DFT results

formula; case; theory; remark; result
a free-standing (001) film of 6 cation layers cut from monoclinic (P21/c) HfO2; at -3% biaxial strain, bare; r²SCAN+rVV10; not checked against measurements; "spacing between cation layers 1 and 2 (counted from the surface, mean of both faces) 2.701 Å; spacing between cation layers 2 and 3 (counted from the surface, mean of both faces) 2.693 Å; spacing between cation layers 3 and 4 (counted from the surface, mean of both faces) 2.688 Å"
a free-standing (-101) film of 8 cation layers cut from monoclinic (P21/c) Hf0.5Zr0.5O2; Hf and Zr in alternate planes, with 2 H2O taken up on each face per 35 Å² cell; r²SCAN+rVV10; not checked against measurements; "spacing between cation layers 1 and 2 (counted from the surface, mean of both faces) 1.896 Å; spacing between cation layers 2 and 3 (counted from the surface, mean of both faces) 2.008 Å; spacing between cation layers 3 and 4 (counted from the surface, mean of both faces) 1.980 Å; spacing between cation layers 4 and 5 (counted from the surface, mean of both faces) 1.970 Å"
freestanding (110)-oriented film of rocksalt ZnO (Fm-3m, 7 cation layers thick); bare; r²SCAN+rVV10; "not checked against measurements; it may have no barrier to the lower form; only metastable"; "spacing between cation layers 1 and 2 (counted from the surface, mean of both faces) 1.297 Å; spacing between cation layers 2 and 3 (counted from the surface, mean of both faces) 1.623 Å; spacing between cation layers 3 and 4 (counted from the surface, mean of both faces) 1.479 Å"
freestanding GaN thin film with (0001) orientation and 10 cation layers derived from the wurtzite structure (P63mc); bare; r²SCAN+rVV10; "not checked against measurements; the relaxation didn't fully converge"; "spacing between cation layers 1 and 2 (counted from the polarization's positive face) 2.639 Å; spacing between cation layers 2 and 3 (counted from the polarization's positive face) 2.592 Å; spacing between cation layers 3 and 4 (counted from the polarization's positive face) 2.589 Å; spacing between cation layers 4 and 5 (counted from the polarization's positive face) 2.587 Å; spacing between cation layers 5 and 6 (counted from the polarization's positive face) 2.586 Å; spacing between cation layers 6 and 7 (counted from the polarization's positive face) 2.584 Å"
substrate-free ZrO2 film 8 cation layers thick, cut parallel to the (110) plane of the monoclinic P21/c crystal; with 1 × (O replaced by 2 Cl) on each face per 39 Å² cell; r²SCAN+rVV10; not checked against measurements; "spacing between cation layers 1 and 2 (counted from the surface, mean of both faces) 1.457 Å; spacing between cation layers 2 and 3 (counted from the surface, mean of both faces) 2.159 Å; spacing between cation layers 3 and 4 (counted from the surface, mean of both faces) 1.508 Å; spacing between cation layers 4 and 5 (counted from the surface, mean of both faces) 2.134 Å"
unsupported ultrathin film of rutile-phase GeO2 (P42/mnm) consisting of 6 cation planes parallel to (001); bare; r²SCAN+rVV10; not checked against measurements; "spacing between cation layers 1 and 2 (counted from the surface, mean of both faces) 0.981 Å; spacing between cation layers 2 and 3 (counted from the surface, mean of both faces) 1.792 Å; spacing between cation layers 3 and 4 (counted from the surface, mean of both faces) 1.168 Å"
unsupported ultrathin film of rutile-phase TiO2 (P42/mnm) consisting of 6 cation planes parallel to (110); bare; r²SCAN+rVV10; not checked against measurements; "spacing between cation layers 1 and 2 (counted from the surface, mean of both faces) 3.251 Å; spacing between cation layers 2 and 3 (counted from the surface, mean of both faces) 3.323 Å; spacing between cation layers 3 and 4 (counted from the surface, mean of both faces) 3.233 Å"
freestanding AlN thin film with (10-10) orientation and 6 cation layers derived from the wurtzite structure (P63mc); bare; r²SCAN+rVV10; not checked against measurements; "spacing between cation layers 1 and 2 (counted from the surface, mean of both faces) 2.614 Å; spacing between cation layers 2 and 3 (counted from the surface, mean of both faces) 2.675 Å; spacing between cation layers 3 and 4 (counted from the surface, mean of both faces) 2.682 Å"